| compound | symmetry | functional | result |
|---|---|---|---|
| Cu2(PO4)F | C2/c | r2SCAN meta-GGA | F 2p orbital occupancy per atom 5.7; F 2p-band center vs. VBM (occupied states) -3.95 eV |
| Rb5Ti2F12 | P1 | r2SCAN+U | Rb 4p orbital occupancy per atom 6.0; Rb 4p-band center vs. VBM (occupied states) -11.60 eV; Ti 3d orbital occupancy per atom 1.8; Ti 3d-band center vs. VBM (occupied states) -5.73 eV; F 2p orbital occupancy per atom 5.7; F 2p-band center vs. VBM (occupied states) -5.87 eV |
| Fr8 Sb2 Te1 | Immm, orthorhombic | r2SCAN+rVV10 | Te 5p orbital occupancy per atom 5.3; Te 5p-band center vs. VBM (occupied states) -1.86 eV |
| ZrRh4Zn2Al intermetallic | P4/mmm, tetragonal | r2SCAN meta-GGA | Al 3p orbital occupancy per atom 2.4; Al 3p-band center vs. E_F (occupied states) -3.75 eV |
| C12H18ClNO2 | P21, monoclinic | r2SCAN+rVV10 | C 2p orbital occupancy per atom 2.9; C 2p-band center vs. VBM (occupied states) -4.28 eV; H 1s orbital occupancy per atom 0.7; H 1s-band center vs. VBM (occupied states) -5.14 eV; O 2p orbital occupancy per atom 4.4; O 2p-band center vs. VBM (occupied states) -3.93 eV |
| Br3 Cl6 I2 Sb1 | C2/m, monoclinic | r2SCAN+rVV10 | Sb 5s orbital occupancy per atom 1.3; Sb 5s-band center vs. VBM (occupied states) -10.40 eV; Sb 5p orbital occupancy per atom 2.2; I 5p orbital occupancy per atom 4.4; I 5p-band center vs. VBM (occupied states) -2.70 eV; Br 4p orbital occupancy per atom 5.1 |
| iron aluminum germanide Fe2AlGe | Pm-3m, cubic | r2SCAN meta-GGA | Ge 4p orbital occupancy per atom 2.9; Ge 4p-band center vs. E_F (occupied states) -4.96 eV |
| V6Cr5Mn | Immm | r2SCAN meta-GGA | V 3d orbital occupancy per atom 3.9; V 3d-band center vs. E_F (occupied states) -1.60 eV; Cr 3d orbital occupancy per atom 5.2; Cr 3d-band center vs. E_F (occupied states) -1.61 eV; Mn 3d orbital occupancy per atom 5.9; Mn 3d-band center vs. E_F (occupied states) -2.04 eV |
| neodymium rhodium germanide Nd4Rh4Ge3 | C2/c, monoclinic | r2SCAN meta-GGA | Ge 4p orbital occupancy per atom 2.9; Ge 4p-band center vs. E_F (occupied states) -3.00 eV |
| magnesium nickel cobalt oxide MgNiCo2O6 | P-1, triclinic | r2SCAN+U | Ni 3d orbital occupancy per atom 8.2; Ni 3d-band center vs. VBM (occupied states) -2.71 eV; Co 3d orbital occupancy per atom 6.9; Co 3d-band center vs. VBM (occupied states) -3.74 eV; O 2p orbital occupancy per atom 5.0; O 2p-band center vs. VBM (occupied states) -3.42 eV |
| potassium neptunium zirconium telluride K3NpZr2Te6 | P-1, triclinic | r2SCAN+rVV10 | K 3p orbital occupancy per atom 6.0; K 3p-band center vs. E_F (occupied states) -15.37 eV; Np 6d orbital occupancy per atom 2.2; Np 5f orbital occupancy per atom 4.2; Np 5f-band center vs. E_F (occupied states) -1.39 eV; Zr 4d orbital occupancy per atom 2.9 |
| Cs1 Ge1 I6 V1 | C2, monoclinic | r2SCAN+U+rVV10 | Cs 5p orbital occupancy per atom 6.0; Cs 5p-band center vs. VBM (occupied states) -8.24 eV; Ge 4s orbital occupancy per atom 1.9; Ge 4s-band center vs. VBM (occupied states) -6.49 eV; Ge 4p orbital occupancy per atom 1.9; V 3d orbital occupancy per atom 3.6 |
| F5 Na1 O1 Pu1 Rb2 | I4mm, tetragonal | r2SCAN+U | Rb 4p orbital occupancy per atom 5.9; Rb 4p-band center vs. VBM (occupied states) -10.08 eV; Pu 6d orbital occupancy per atom 1.3; Pu 6d-band center vs. VBM (occupied states) -4.06 eV; Pu 5f orbital occupancy per atom 4.8; Pu 5f-band center vs. VBM (occupied states) -0.95 eV |
| magnesium iron aluminum oxide Mg14FeAlO16 | Pmmm, orthorhombic | r2SCAN+U | Fe 3d orbital occupancy per atom 6.9; Fe 3d-band center vs. VBM (occupied states) -1.68 eV; Al 3p orbital occupancy per atom 0.7; Al 3p-band center vs. VBM (occupied states) -8.17 eV; O 2p orbital occupancy per atom 5.5; O 2p-band center vs. VBM (occupied states) -6.35 eV |
| Ge1 Se2 Sn1 | P21/m, monoclinic | r2SCAN+rVV10 | Sn 5s orbital occupancy per atom 1.8; Sn 5s-band center vs. VBM (occupied states) -5.98 eV; Sn 5p orbital occupancy per atom 1.9; Ge 4s orbital occupancy per atom 1.8; Ge 4s-band center vs. VBM (occupied states) -7.00 eV; Ge 4p orbital occupancy per atom 2.0 |
| BiZrS2 | R-3m | r2SCAN meta-GGA | Bi 6s orbital occupancy per atom 1.9; Bi 6s-band center vs. E_F (occupied states) -10.98 eV; Bi 6p orbital occupancy per atom 2.8; Bi 6p-band center vs. E_F (occupied states) -2.89 eV; Zr 4d orbital occupancy per atom 2.9; S 3p orbital occupancy per atom 4.6 |
| yttrium magnesium indium telluride YMgInTe3 | Cmcm, orthorhombic | r2SCAN+rVV10 | Y 4d orbital occupancy per atom 1.9; In 5s orbital occupancy per atom 1.9; In 5s-band center vs. VBM (occupied states) -3.42 eV; In 5p orbital occupancy per atom 1.1; Te 5s orbital occupancy per atom 1.8; Te 5s-band center vs. VBM (occupied states) -10.73 eV |
| In2Ga4Sn | Cmmm | r2SCAN meta-GGA | Ga 4p orbital occupancy per atom 1.8; Ga 4p-band center vs. E_F (occupied states) -4.15 eV; Sn 5s orbital occupancy per atom 1.5; Sn 5s-band center vs. E_F (occupied states) -6.31 eV; Sn 5p orbital occupancy per atom 2.2; Sn 5p-band center vs. E_F (occupied states) -3.66 eV |
| Cu3Zn13 intermetallic | Amm2, orthorhombic | r2SCAN meta-GGA | Cu 3d orbital occupancy per atom 9.8; Cu 3d-band center vs. E_F (occupied states) -3.43 eV; Zn 3d orbital occupancy per atom 10; Zn 3d-band center vs. E_F (occupied states) -8.01 eV |
| Rh5PtGa6 | Immm | r2SCAN meta-GGA | Ga 4p orbital occupancy per atom 2.1; Ga 4p-band center vs. E_F (occupied states) -4.91 eV |
| C8H8O2Se | P-1, triclinic | r2SCAN+rVV10 | Se 4p orbital occupancy per atom 3.4; Se 4p-band center vs. VBM (occupied states) -3.17 eV |
| Cd3AsCl3 | Pnma | r2SCAN+rVV10 | Cd 4d orbital occupancy per atom 10; Cd 4d-band center vs. VBM (occupied states) -7.54 eV; As 4s orbital occupancy per atom 1.8; As 4s-band center vs. VBM (occupied states) -9.52 eV; As 4p orbital occupancy per atom 4.5; As 4p-band center vs. VBM (occupied states) -0.92 eV |
| W5Mo3 intermetallic | P4/mmm, tetragonal | r2SCAN meta-GGA | W 5d orbital occupancy per atom 4.9; W 5d-band center vs. E_F (occupied states) -3.17 eV; Mo 4d orbital occupancy per atom 5.2; Mo 4d-band center vs. E_F (occupied states) -3.11 eV |
| niobium vanadium silicide Nb2V3Si4 | P21/c, monoclinic | r2SCAN meta-GGA | Nb 4d orbital occupancy per atom 4.5; Nb 4d-band center vs. E_F (occupied states) -3.12 eV; V 3d orbital occupancy per atom 4.1; V 3d-band center vs. E_F (occupied states) -2.33 eV; Si 3p orbital occupancy per atom 2.9; Si 3p-band center vs. E_F (occupied states) -4.25 eV |